DFT results

1. Pt1 Se6 Ti1 Zr1 [P312]: r2SCAN+rVV10 calculated density 6.303 g/cm^3, mean NN distance 2.562 angstrom, cell parameter a 6.256 angstrom, unit-cell edge length c 6.280 angstrom, mean Zr-site bond distance (CN = 6) 2.678 angstrom
2. O2 P2 S3 Sr2 [C2/m]: DFT-r2SCAN calculated density 3.443 g/cm^3, mean NN distance 2.107 angstrom, cell parameter a 12.88 angstrom, unit-cell edge length b 3.720 angstrom, unit-cell edge length c 9.275 angstrom, β angle of the conventional unit cell 127.5 °
3. In1 K1 Se4 Ta1 Tl1 [I222]: DFT-r2SCAN calculated density 5.642 g/cm^3, mean NN distance 2.721 angstrom, cell parameter a 7.846 angstrom, unit-cell edge length b 7.964 angstrom, unit-cell edge length c 8.055 angstrom, Tl–neighbour distance averaged over the 4 closest atoms 3.260 angstrom
4. B20 manganese monosilicide [P2<sub>1</sub>3], +1.5% biaxial strain in the (001) plane: DFT-r2SCAN calculated density 5.706 g/cm^3, mean NN distance 2.333 angstrom, distance from silicon to the closest atom in its first coordination shell 2.333 angstrom, maximum distance from Si to its first-shell neighbors 2.857 angstrom, perpendicular strain ε<sub>⊥</sub> along the (001) normal -0.820 %; vs experiment: unstrained MnSi (P213): density = 5.9 g/cm³ (given as specific gravity)